Simulation summary

r2SCAN+rVV10 predicts that thulium iron antimonide (Tm$_6$FeSb$_2$) (P$\bar{6}$2m, hexagonal) has a ΔH$_f$ of -0.6 eV atom⁻¹. r2SCAN meta-GGA predicts that Rb2CeZn3F12 (R-3m) has a ΔH$_f$ of -3.0 eV atom⁻¹. r2SCAN+U predicts that Ba$_2$Sr$_6$MnTi$_7$O$_{24}$ (Cmm2, orthorhombic) has a ΔH$_f$ of -3.3 eV atom⁻¹. r2SCAN+rVV10 predicts that K6Po2Se (Immm) has a ΔH$_f$ of -1.1 eV atom⁻¹. r2SCAN meta-GGA predicts that KF (Fm-3m) has a ΔH$_f$ of -2.9 eV atom⁻¹. In the lab, it shows a formation enthalpy of -134.5 kcal/mol (298 K). r2SCAN meta-GGA predicts that antiferroelectric orthorhombic NaNbO$_3$ (Pbcm, orthorhombic) has a ΔH$_f$ of -2.7 eV atom⁻¹. In the lab, NaNbO3 (Pbcm) shows a formation enthalpy of -1315.9 kJ/mol (298 K). r2SCAN meta-GGA predicts that NiPt$_{15}$Zn$_4$ intermetallic (P4/mmm, tetragonal) has a ΔH$_f$ of -0.3 eV atom⁻¹. r2SCAN meta-GGA predicts that FeCoRh intermetallic (I4mm, tetragonal) has a ΔH$_f$ of -0.2 eV atom⁻¹. r2SCAN meta-GGA gives potassium actinium plutonium oxide (K$_3$Ac$_2$PuO$_6$) (C2/m, monoclinic) a ΔH$_f$ of -2.7 eV atom⁻¹. r2SCAN meta-GGA predicts that NaAg$_2$PS$_4$ (I$\bar{4}$2m, tetragonal) has a ΔH$_f$ of -0.5 eV atom⁻¹. r2SCAN+rVV10 gives barium magnesium phosphide (BaMg$_2$P$_2$) (Fddd, orthorhombic) a ΔH$_f$ of -1.1 eV atom⁻¹. r2SCAN meta-GGA gives TiRhPdGa intermetallic (F$\bar{4}$3m, cubic) a ΔH$_f$ of -0.8 eV atom⁻¹. r2SCAN+rVV10 predicts that cesium cerium holmium selenide (Cs$_2$CeHo$_2$Se$_6$) (C2/m, monoclinic) has a ΔH$_f$ of -2.0 eV atom⁻¹. r2SCAN+U predicts that VF3 (P21/c) has a ΔH$_f$ of -3.2 eV atom⁻¹. When VF3 (R-3c) is measured, the formation enthalpy is -319 kcal/mol, or -3.46 eV/atom (298 K). r2SCAN meta-GGA predicts that Sc$_2$AlGeC (P4/mmm, tetragonal) has a ΔH$_f$ of -0.6 eV atom⁻¹. r2SCAN meta-GGA predicts that sodium chromium titanium sulfide (Na$_3$Cr$_3$TiS$_8$) (R$\bar{3}$m, rhombohedral) has a ΔH$_f$ of -1.3 eV atom⁻¹. r2SCAN+rVV10 gives C$_7$H$_7$ClCuNO$_2$ (P2$_1$/c, monoclinic) a ΔH$_f$ of -0.3 eV atom⁻¹. r2SCAN meta-GGA gives vanadium molybdenum silicide (V$_2$MoSi) (Ama2, orthorhombic) a ΔH$_f$ of -0.5 eV atom⁻¹. r2SCAN meta-GGA predicts that Mg3MnTa2N6 (C2/m) has a ΔH$_f$ of -1.2 eV atom⁻¹. r2SCAN meta-GGA predicts that Ba$_2$CaIn$_3$Sn$_4$ intermetallic (P$\bar{4}$m2, tetragonal) has a ΔH$_f$ of -0.5 eV atom⁻¹. r2SCAN meta-GGA gives cerium yttrium uranium oxide (CeY$_2$UO$_8$) (Pmmm, orthorhombic) a ΔH$_f$ of -3.7 eV atom⁻¹. r2SCAN+rVV10 gives Tl4NpSe4 (C2/m) a ΔH$_f$ of -0.9 eV atom⁻¹. r2SCAN+U gives trigonal Br₆HgPuTl (P-31c, No. 163) a ΔH$_f$ of -1.3 eV atom⁻¹. r2SCAN meta-GGA predicts that Zn5Ga (P4/mmm) has a ΔH$_f$ of 0.1 eV atom⁻¹. r2SCAN+rVV10 predicts that Ca(NH$_3$BH$_3$)$_2$(BH$_4$)$_2$ (Aea2, orthorhombic) has a ΔH$_f$ of -0.4 eV atom⁻¹. r2SCAN meta-GGA predicts that GdPtSn intermetallic (Pnma, orthorhombic) has a ΔH$_f$ of -1.1 eV atom⁻¹. r2SCAN meta-GGA predicts that Sc$_2$CoCuGa$_4$ intermetallic (Amm2, orthorhombic) has a ΔH$_f$ of -0.5 eV atom⁻¹. r2SCAN meta-GGA gives Y3VPd12 (P4/mmm) a ΔH$_f$ of -0.7 eV atom⁻¹. r2SCAN meta-GGA gives Au3Cd (Pm-3m) a ΔH$_f$ of -0.2 eV atom⁻¹. r2SCAN+rVV10 gives cesium sodium indium iodide (Cs$_3$Na$_2$InI$_6$) (C2/m, monoclinic) a ΔH$_f$ of -1.4 eV atom⁻¹. r2SCAN meta-GGA gives gallium phosphide (GaP) (P4$_2$/mnm, tetragonal) a ΔH$_f$ of -0.4 eV atom⁻¹. Measurements on GaP (cubic, F-43m) find a formation enthalpy of -102.5 kJ/mol (298 K). r2SCAN meta-GGA gives ThZn$_2$ intermetallic (P6/mmm, hexagonal) a ΔH$_f$ of -0.3 eV atom⁻¹.